- HfZrTi₂N₄ (P4mm, no. 99): PET-MAD-S 1.6 (machine-learned potential) elastic constant C44 103.1 GPa, Poisson's ratio (Hill average) 0.248, longitudinal speed of sound in a polycrystal 7.122 km/s, transverse speed of sound in a polycrystal 4.121 km/s, elastic Debye temperature 614.8 K
- CaTlInPbBr₆ (R3, no. 146): LDA (remark: doubtful: it includes the strain energy of another functional's geometry) formation energy -1.35 eV per atom
- MgCo₄Ga₃ (R3̄m, no. 166): GGA-PBEsol elastic constant C33 343.6 GPa, elastic constant C44 85.78 GPa, Poisson's ratio (Hill average) 0.264, longitudinal speed of sound in a polycrystal 6.076 km/s, transverse speed of sound in a polycrystal 3.441 km/s, elastic Debye temperature 501.5 K
- Ag5Cu2 (C2/m), (100) surface, 14.2 Å film: N12 density of states within about 0.2 eV of the Fermi level 0.291 states/eV per atom
- TiAuCu2 (Fm-3m): PBEsol+DMFT largest lasting moment of a d shell in the paramagnet 0.226 μB, largest instantaneous moment of a d shell 1.701 μB, mass enhancement of the quasiparticles 1.187
- LiRuF₆ (P312, no. 149), neutral fluorine-site vacancy (V_{F}), 24-atom supercell: GGA-PBEsol net spin moment of the cell 8 μB, largest spin moment on one atom 1.999 μB
- SrLa₂Mg₃Pd₆Hg₃ (F222, no. 22): mBEEF (remark: doubtful: it includes the strain energy of another functional's geometry) formation energy -0.70 eV per atom
- NbWMoS₆ (P3m1, no. 156), neutral sulfur self-interstitial (Sᵢ), 36-atom supercell: LDA (remark: doubtful: the cell, or its vacuum, may be too small for this result) density of states within about 0.4 eV of the Fermi level 0.310 states/eV per atom
- NbW₃S₃Se₅ (P3m1, no. 156), neutral sulfur-site vacancy (V_{S}) (site 1 of 3), 36-atom supercell: r2SCAN+rVV10 density of states within about 0.4 eV of the Fermi level 0.283 states/eV per atom
- Y₂GeCl₂, ultrathin sheet: rev-vdW-DF2 ionization energy 4.67 eV
- Ta₂WMo (P4/mmm, no. 123): PET-MAD-S 1.6 (machine-learned potential) formation energy -0.14 eV per atom
- Ba₅Al₅Si (P6̄m2, no. 187), neutral aluminum-site vacancy (V_{Al}) (3-fold site), 44-atom supercell: r²SCAN mean outward shift of the defect site's first shell of neighbours -0.069 Å, largest shift of a host atom 0.349 Å
- Y₄N₂STe₂ (C2/m, no. 12): r²SCAN hole mass (harmonic mean over directions) 0.385 m_e, median energy of the optical transitions 5.204 eV
- In₇AlSb₈ (P1, no. 1), neutral antimony-site vacancy (V_{Sb}) (site 4 of 8), 32-atom supercell, referenced to the pure elements: GGA-PBEsol (remark: doubtful) formation energy 2.51 eV
- AgGeSeS₂ (C2/m, no. 12), ultrathin sheet, number of layers: 1: rVV10 formation energy -0.15 eV per atom
- Rb₂Cd₂SSe₂ (C2/m, no. 12): r2SCAN+D3(BJ)-ATM (remark: doubtful) hole mass (harmonic mean over directions) 0.747 m_e
- (001) Sc₂Hf₂N₃ surface (C2/m, no. 12), thickness t = 10.8 Å: GGA-PBEsol work function 3.06 eV
- NiSb2O6 (P42/mnm), (100) surface, 4.7 Å film: GGA-PBEsol electron affinity 6.35 eV
- Y₆SnP₂S₃ (P1̄, no. 2), neutral hydrogen in an interstitial position (Hᵢ), 36-atom supercell: r²SCAN density of states within about 0.4 eV of the Fermi level 0.292 states/eV per atom
- (112̄0) MnRhAs surface (P6₃mc, no. 186), thickness t = 4.0 Å: GGA-PBEsol magnetic moment 1.34 μB per atom
- Mg4Pt2InAl (P-6m2), Sn substituting for In, 1 in 4: TM (remark: doubtful: it includes the strain energy of another functional's geometry) substitution energy -0.45 eV
- Tl₂PdBr₄ (P4/mmm, no. 123): r²SCAN lattice constant a 7.497 Å, lattice constant c 4.340 Å
- Zr₃NbBi (C2/m, no. 12): SevenNet-0 (machine-learned potential) (remark: doubtful: it relaxed to a cell whose proportions differ from the given one's by over 8%; without LO-TO splitting) highest zone-center phonon 153 cm⁻¹
- BiAsSe₃, neutral selenium-site vacancy (V_{Se}) (next to 3 Bi) in a sheet, 45-atom supercell: LDA (remark: doubtful) ionization energy 5.57 eV
- Cu3Nb2O8 (P-1), Au substituting for Cu (site 1 of 2), 1 in 6: r²SCAN (remark: not the ground state) largest spin moment on one atom 0.662 μB
- PdCuAl2 (Fm-3m): r²SCAN lattice constant a 6.015 Å
- (111) CmPd₃ surface (Pm3̄m, no. 221), thickness t = 4.7 Å: r2SCAN+SOC (remark: not the ground state) density of states within about 0.2 eV of the Fermi level 0.398 states/eV per atom, largest spin moment on one atom 6.599 μB, largest orbital moment on one atom, in size 0.184 μB
- Mg₃Ga₂GeO₈ (Cm, no. 8), neutral magnesium on the gallium site (Mg_{Ga}) (site 2 of 2), 28-atom supercell: WC theoretical gap between filled and empty levels 0.346 eV
- cubic double perovskite Sr₂AlNbO₆, tin substitutional on niobium (Sn_{Nb}), substitution level 1/4: HSE06 (remark: doubtful: it includes the strain energy of another functional's geometry) substitution energy 7.30 eV
- (112̄0) ZnNbF₆ surface (P312, no. 149), thickness t = 7.5 Å: GGA-PBEsol work function 4.92 eV
- Ti2Si (P-62m), (10-10) surface, 11.8 Å film: r²SCAN mean distance to the nearest neighbour 2.562 Å, distance between the film's outermost nuclei 10.25 Å, shortest distance between two atoms 2.498 Å
- Bi₃SbS₂Te₄ (Pm, no. 6), ultrathin sheet, 2-layer stack: HISS (remark: doubtful) electron affinity 4.41 eV